Simulation summary

| compound | space group | case | method | remark | result |
|---|---|---|---|---|---|
| Mg2LaHgP3 | P6_3/mmc | - | BEEF-vdW | - | elastic stiffness coefficient c44 17.57 GPa; Poisson's ratio (Voigt–Reuss–Hill average) 0.300; longitudinal sound speed in the polycrystalline material 4.521 km/s; transverse wave speed cT in a polycrystalline solid 2.417 km/s; Debye temperature from elastic constants 276.6 K |
| ZrHgSe2 | R-3m | - | PET-OMAD-S (machine-learned potential) | - | E_form -0.97 eV/atom |
| V5Al | Cmmm | at 20 GPa | DFT-HSE06 | - | computed band gap 0.00 eV |
| HfSn2PtS8 | C2/m | -1.5% biaxial strain in the (100) plane | DD-r2SCANH+SOC | - | computed band gap 1.75 eV |
| Sn2TiS2Se4 | P-3m1 | - | HSE06+D3(BJ) | - | volume per atom 22.4 Å^3/atom |
| Hf3SSeTe4 | P3m1 | - | r2SCAN+rVV10 | without LO-TO splitting | ω_max(Γ) 272 cm-1 |
| CdMg3O4 | R-3m | - | DFT-HSE06 | doubtful | direction-averaged hole mass mh (harmonic mean) 0.959 mₑ |
| ScAlN2 | C2/m | - | DFT-PBEsol | - | volume per atom 9.8 Å^3/atom |
| Zr3NbAl2C2 | P3m1 | - | DFT-PBEsol | - | E_form -0.68 eV/atom |
| MnSn2 | P4/mmm | - | DFT-r2SCAN | not the ground state; doubtful | lowest zone-center optical phonon frequency (negative if imaginary) 26.98 cm-1 |
| BaGaAl | P4/nmm | - | vdW-DF2 | - | computed band gap 0.00 eV |
| CdSn2ZnO4 | Pm | - | DFT (LDA) | - | direction-averaged hole mass mh (harmonic mean) 0.609 mₑ; shear modulus (VRH average) 32.45 GPa; modulus of elasticity (Hill average) 84.21 GPa; Poisson's ratio (Voigt–Reuss–Hill average) 0.297; longitudinal sound speed in the polycrystalline material 4.095 km/s; transverse wave speed cT in a polycrystalline solid 2.199 km/s |